Calculated properties

- Ni9CuGe2 in P4/mmm: r²SCAN imaginary dielectric function ε_2 (interband only) at 0.5 eV 69, imaginary dielectric function ε_2 (interband only) at 0.75 eV 87, imaginary dielectric function ε_2 (interband only) at 1 eV 74, imaginary dielectric function ε_2 (interband only) at 1.25 eV 52, imaginary dielectric function ε_2 (interband only) at 1.5 eV 33, imaginary dielectric function ε_2 (interband only) at 2 eV 23
- V6WGe in Amm2: r²SCAN imaginary dielectric function ε_2 (interband only) at 3 eV 25, imaginary dielectric function ε_2 (interband only) at 5 eV 12
- Ba2BiZnO5 in Cmc21: r²SCAN imaginary dielectric function ε_2 (interband only) at 0.5 eV 0.00, imaginary dielectric function ε_2 (interband only) at 0.75 eV 0.00, imaginary dielectric function ε_2 (interband only) at 1 eV 0.00, imaginary dielectric function ε_2 (interband only) at 1.25 eV 0.01, imaginary dielectric function ε_2 (interband only) at 1.5 eV 0.30, imaginary dielectric function ε_2 (interband only) at 2 eV 0.76
- Mg8Ir2Au in C2/m: r²SCAN imaginary dielectric function ε_2 (interband only) at 3 eV 12, imaginary dielectric function ε_2 (interband only) at 5 eV 4.1
- Mn3S4 in Fd-3m: r²SCAN imaginary dielectric function ε_2 (interband only) at 3 eV 8.6, imaginary dielectric function ε_2 (interband only) at 5 eV 6.4
- SrPd8Zn4 in I4/mmm: r²SCAN imaginary dielectric function ε_2 (interband only) at 0.5 eV 63, imaginary dielectric function ε_2 (interband only) at 0.75 eV 39, imaginary dielectric function ε_2 (interband only) at 1 eV 29, imaginary dielectric function ε_2 (interband only) at 1.25 eV 22, imaginary dielectric function ε_2 (interband only) at 1.5 eV 22, imaginary dielectric function ε_2 (interband only) at 2 eV 17
- FeNi9Si2 in P4/mmm: r²SCAN imaginary dielectric function ε_2 (interband only) at 0.5 eV 47, imaginary dielectric function ε_2 (interband only) at 0.75 eV 67, imaginary dielectric function ε_2 (interband only) at 1 eV 72, imaginary dielectric function ε_2 (interband only) at 1.25 eV 66, imaginary dielectric function ε_2 (interband only) at 1.5 eV 47, imaginary dielectric function ε_2 (interband only) at 2 eV 29
- Y2Pt3ZnSi4 in P-4m2: r²SCAN imaginary dielectric function ε_2 (interband only) at 3 eV 13, imaginary dielectric function ε_2 (interband only) at 5 eV 8.2
- Y2Pd3Pt3 in Pmmm: r²SCAN imaginary dielectric function ε_2 (interband only) at 0.5 eV 14, imaginary dielectric function ε_2 (interband only) at 0.75 eV 8.8, imaginary dielectric function ε_2 (interband only) at 1 eV 7.3, imaginary dielectric function ε_2 (interband only) at 1.25 eV 9.4, imaginary dielectric function ε_2 (interband only) at 1.5 eV 15, imaginary dielectric function ε_2 (interband only) at 2 eV 22
- Zr12Co6In in Im-3: r²SCAN imaginary dielectric function ε_2 (interband only) at 0.5 eV 67, imaginary dielectric function ε_2 (interband only) at 0.75 eV 52, imaginary dielectric function ε_2 (interband only) at 1 eV 47, imaginary dielectric function ε_2 (interband only) at 1.25 eV 41, imaginary dielectric function ε_2 (interband only) at 1.5 eV 30, imaginary dielectric function ε_2 (interband only) at 2 eV 23
- Sr2Ir12Si7 in P-6: r²SCAN imaginary dielectric function ε_2 (interband only) at 0.5 eV 65, imaginary dielectric function ε_2 (interband only) at 0.75 eV 38, imaginary dielectric function ε_2 (interband only) at 1 eV 29, imaginary dielectric function ε_2 (interband only) at 1.25 eV 32, imaginary dielectric function ε_2 (interband only) at 1.5 eV 33, imaginary dielectric function ε_2 (interband only) at 2 eV 21
- Bi2Ir2O7 pyrochlore: r²SCAN imaginary dielectric function ε_2 (interband only) at 3 eV 2.3, imaginary dielectric function ε_2 (interband only) at 5 eV 8.8